Calculated properties

Formula & Space group & Case & Functional & Remark & Result \\
\hline
MoAl & Pmma & - & HSE06 & - & density of states within about 0.2 eV of the Fermi energy 0.461 states/eV per atom; Fermi velocity averaged over the Fermi surface 5.553 10⁵ m/s \\
Cu$_8$Mg & I4/mmm & same cell size and shape as MgZn$_8$ & r2SCAN & - & density of states within about 0.2 eV of the Fermi energy 0.333 states/eV per atom \\
Nb2CS2 & R-3m & -1.6% uniaxial strain along [11-20] & r2SCAN+D3(BJ) & - & density of states within about 0.2 eV of the Fermi energy 0.298 states/eV per atom; strain energy 3.406 meV/atom; uniaxial stress (tension positive) -4.413 GPa \\
A15 Nb$_3$Si & Pm$\bar{3}$n & -2.4% (111) biaxial strain & rSCAN & - & density of states within about 0.2 eV of the Fermi energy 1.163 states/eV per atom \\
NiSi$_4$TiW$_2$ & Pm & +1.2% axial strain in the [010] direction & r2SCAN+rVV10 & - & density of states within about 0.2 eV of the Fermi energy 0.608 states/eV per atom; strain energy 0.622 meV/atom; uniaxial stress (tension positive) 1.248 GPa \\
CdNi$_7$ & Fm$\bar{3}$m & - & GAM & - & density of states within about 0.2 eV of the Fermi energy 1.357 states/eV per atom; spin polarization around the Fermi energy -76.38 %; largest single-site spin moment (m$_{max}$) 0.704 Bohr magnetons \\
Mg$_4$NiSc$_5$ & P4/mmm & +2% [001] uniaxial strain, lateral dimensions fixed & LDA & - & density of states within about 0.2 eV of the Fermi energy 1.041 states/eV per atom; strain energy 1.791 meV/atom; uniaxial stress (tension positive) 1.357 GPa \\
Ca$_3$Pt$_4$Y & I4/mmm & +0.75% axial strain in the [001] direction & AM05 & - & density of states within about 0.2 eV of the Fermi energy 0.312 states/eV per atom \\
Ba2In7Sn & P-4m2 & at 2 GPa & LDA & doubtful & density of states within about 0.2 eV of the Fermi energy 0.277 states/eV per atom \\
alpha-molybdenum monoboride & - & -3% axial strain in the [001] direction & LDA & - & density of states within about 0.2 eV of the Fermi energy 0.328 states/eV per atom \\
Fe$_7$HfZr & Cm & - & r2SCAN & - & density of states within about 0.2 eV of the Fermi energy 0.528 states/eV per atom; spin polarization around the Fermi energy -9.47 %; largest single-site spin moment (m$_{max}$) 2.545 Bohr magnetons \\
CuO2 & I41/amd & - & rev-vdW-DF2 & - & density of states within about 0.2 eV of the Fermi energy 1.021 states/eV per atom; total-energy difference E − E_Cmcm 30.63 meV/atom \\